First-principles data

## MnP in Pnma, (100) surface, 5.1 Å film
PBEsol results
mean distance to the nearest neighbour: 2.271 Å
distance between the film's outermost nuclei: 4.444 Å
shortest distance between two atoms: 2.257 Å